Simulation summary

When ScTe2 in P-3m1 (temperature: 300, mass of: Sc, mass: 200.0) is calculated with Boltzmann equation in r2SCAN+rVV10, with Sc's mass set to 200, the average phonon linewidth-to-frequency ratio at 300 K from the r2SCAN Boltzmann transport equation with the mass of one element modified is 1.31 %, the coherence fraction κ_C/(κ_P + κ_C) at 300 K from r2SCAN BTE calculations with one element's mass modified is 0.73 %, the r2SCAN BTE 4ph share of heat-carrying phonon scattering at T = 300 K with mass substitution on one element is 7.1 % and the phonon mean free path at 50% cumulative lattice thermal conductivity at 300 K (BTE, r2SCAN, one element's mass changed) is 36.5 nm.

When HgSnAs₂ in I4̄2d (temperature: 300, mass of: Hg, mass: 65.4) is calculated with Boltzmann equation in r2SCAN+rVV10, with Hg's mass set to 65.4, the average phonon linewidth-to-frequency ratio at 300 K from the r2SCAN Boltzmann transport equation with the mass of one element modified is 3.70 %, the coherence fraction κ_C/(κ_P + κ_C) at 300 K from r2SCAN BTE calculations with one element's mass modified is 8.26 %, the r2SCAN BTE 4ph share of heat-carrying phonon scattering at T = 300 K with mass substitution on one element is 39.2 % and the phonon mean free path at 50% cumulative lattice thermal conductivity at 300 K (BTE, r2SCAN, one element's mass changed) is 13.3 nm.